DFT results

GGA-PBEsol predicts that Tl substituting for In (TlIn) (site 2 of 2) in In3ScY2Se6 (C2/m) (1 in 12) has a substitution energy E_sub of -0.30 eV.
HSE predicts that S substituting for As in chalcopyrite CdSnAs2 (I-42d) (1 in 20) (remark: doubtful: it includes the strain energy of another functional's geometry) has a substitution energy E_sub of 0.08 eV.
r²SCAN gives Hf substituting for In in InS (Pnnm) (1 in 16) (remark: doubtful) a substitution energy E_sub of -0.66 eV.
r²SCAN gives Al substituting for Cr (AlCr) in SnCrO2 (P6_3/mmc) (1 in 8) a substitution energy E_sub of -1.84 eV.
r²SCAN gives Mg substituting for Sc (MgSc) in AlIn2ScN4 (Amm2) (1 in 4) a substitution energy E_sub of 3.73 eV.
r²SCAN gives Cu substituting for Mn in MnFePd3Ni3 (P4mm) (1 in 4) (remark: doubtful: it includes the strain energy of another functional's geometry) a substitution energy E_sub of 1.14 eV.
GGA-PBEsol predicts that Si substituting for Ge (next to 5 Ge, 2 Mo and 3 W) in WMo4Ge10 (Fmmm) (1 in 30) has a substitution energy E_sub of -0.47 eV.
SCAN+rVV10 predicts that Bi substituting for Mg in MgTe (F-43m) (1 in 16) has a substitution energy E_sub of 3.68 eV.